Calculated properties

crystal & case & theory & remark & result \\
\hline
Sb-substituted TiO$_2$ (rutile phase, 4 Sb replacing Ti, 1 Ti vacancy, 16 f.u. cell) & zero-stress geometry in C2/m, lowest-energy atomic arrangement found, directions of the perfect rutile cell, taking a ≤ b & PBEsol on r²SCAN+rVV10 geometries & not checked against measurements; the rutile cell can't hold a distortion that may lower it & mean Born effective charge of O along a -2.54 e; mean Born effective charge of O along b -2.57 e; mean Born effective charge of O along c -3.05 e \\
layered Ruddlesden-Popper perovskite Ba$_5$Ti$_4$O$_{13}$ & stress-free, space group Fmm2, the ideal Ruddlesden-Popper cell's axes a ≤ b & PBEsol on r²SCAN+rVV10 geometries & not checked against measurements & mean Born effective charge of O along a -2.95 e; mean Born effective charge of O along b -2.95 e; mean Born effective charge of O along c -2.96 e \\
rutile TiO2 with 1 Gd for Ti and 1 F for O in 16 formula units & lowest arrangement found, stress-free, space group Cm, the ideal rutile cell's axes a ≤ b & PBEsol on r²SCAN+rVV10 geometries & not checked against measurements; the rutile cell can't hold a distortion that may lower it & mean Born effective charge of O along a -2.92 e; mean Born effective charge of O along b -2.96 e; mean Born effective charge of O along c -3.53 e; mean Born effective charge of F along a -1.69 e; mean Born effective charge of F along b -1.47 e; mean Born effective charge of F along c -1.98 e \\